Calculated properties

HfPt$_{2}$Se$_{6}$ [No. 164], neutral missing Pt atom (V$_{Pt}$), simulation box of 36 atoms; PBE+D3(BJ); average outward displacement of the defect's nearest neighbors -0.154 Å; largest atomic shift in the host crystal 0.718 Å
K2PtBr4 [P4/mmm], neutral Pt vacancy, under +2.4% of biaxial strain in the (001) plane (on the ordered crystal's own axes), 28-atom cell; PBE; average outward displacement of the defect's nearest neighbors 0.434 Å; largest atomic shift in the host crystal 0.434 Å
CuO [No. 131], neutral missing O atom (V$_{O}$), simulation box of 32 atoms; PBEsol; average outward displacement of the defect's nearest neighbors -0.167 Å; largest atomic shift in the host crystal 0.171 Å
TiMoTe4 [P-6m2], neutral Ti vacancy, 24-atom cell; rev-vdW-DF2; average outward displacement of the defect's nearest neighbors 0.015 Å; largest atomic shift in the host crystal 0.033 Å
In$_{3}$P$_{2}$Sb [No. 119], neutral Sb antisite on the P site (Sb$_{P}$), simulation box of 30 atoms; PBEsol; average outward displacement of the defect's nearest neighbors 0.204 Å; largest atomic shift in the host crystal 0.248 Å
TiSeTe [P-3m1], neutral Se-on-Te antisite, under +1% of biaxial strain in the (0001) plane (on the ordered crystal's own axes), 24-atom cell; PBE+D3(BJ); average outward displacement of the defect's nearest neighbors -0.064 Å; largest atomic shift in the host crystal 0.064 Å
Al$_{5}$Zn$_{2}$ [No. 12], neutral Zn antisite on the Al site (Zn$_{Al}$) (next to 10 Al and 2 Zn), simulation box of 35 atoms; PBE; average outward displacement of the defect's nearest neighbors -0.002 Å; largest atomic shift in the host crystal 0.016 Å
N$_{8}$Si$_{3}$Sn$_{3}$ [No. 174], neutral missing N atom (V$_{N}$) (next to 3 Sn), simulation box of 28 atoms; r2SCAN (remark: doubtful: the cell's symmetry or starting geometry may have kept it from a lower structure); average outward displacement of the defect's nearest neighbors -0.154 Å; largest atomic shift in the host crystal 0.159 Å
SSeTi [No. 156], neutral missing Ti atom (V$_{Ti}$), simulation box of 27 atoms; PBE+D3(BJ); average outward displacement of the defect's nearest neighbors 0.033 Å; largest atomic shift in the host crystal 0.146 Å
Ca$_{3}$Cu$_{2}$O$_{6}$Zn [No. 10], neutral missing O atom (V$_{O}$) (site 4 of 4), simulation box of 24 atoms; PBE; average outward displacement of the defect's nearest neighbors -0.128 Å; largest atomic shift in the host crystal 0.186 Å
GeS$_{4}$Sb$_{2}$ [No. 160], neutral missing Ge atom (V$_{Ge}$), simulation box of 28 atoms; rev-vdW-DF2; average outward displacement of the defect's nearest neighbors -0.102 Å; largest atomic shift in the host crystal 0.912 Å
Si6C5Ge [P1], neutral Si vacancy (site 4 of 6), 36-atom cell; PBEsol; average outward displacement of the defect's nearest neighbors 0.214 Å; largest atomic shift in the host crystal 1.226 Å
Bi$_{2}$Pb$_{2}$Te$_{5}$ [No. 164], neutral Te antisite on the Bi site (Te$_{Bi}$), simulation box of 36 atoms; r²SCAN+rVV10; average outward displacement of the defect's nearest neighbors 0.124 Å; largest atomic shift in the host crystal 0.315 Å
HfPtSi [Pnma], neutral Hf vacancy, 24-atom cell; r2SCAN; average outward displacement of the defect's nearest neighbors -0.027 Å; largest atomic shift in the host crystal 0.129 Å
CuHf$_{10}$Sn$_{7}$ [No. 162], neutral missing Hf atom (V$_{Hf}$) (14-fold site), simulation box of 36 atoms; PBE; average outward displacement of the defect's nearest neighbors -0.018 Å; largest atomic shift in the host crystal 0.122 Å
Ir2P [Fm-3m], neutral Ir vacancy, 24-atom cell; r2SCAN; average outward displacement of the defect's nearest neighbors 0.007 Å; largest atomic shift in the host crystal 0.055 Å